Calculated properties

lone copper adatom at a close-packed step on Cu(100) whose edge has nickel in every second site by RPBE (remark: the added element's arrangement is assumed) => energy at the lower step edge relative to the terrace -0.404 eV
single Ir adatom at an A-type step on Ir(111) with 50% Sb in the edge row, at every other site by RPBE (remark: the adatom is metastable, as it's lower once it enters or rearranges the surface; the added element's arrangement is assumed) => energy at the lower step edge relative to the terrace -1.092 eV